Formula & Symmetry & System & Functional & Density of states N(E) averaged over approximately E$_{F}$ ± 0.2 eV [states/eV per atom] \\
\hline
monoclinic Zr$_{2}$TiNiSi$_{4}$ & Pm, no. 6 & -3% equibiaxial strain in (010), other strain components zero & DFT-PBE & 0.510 \\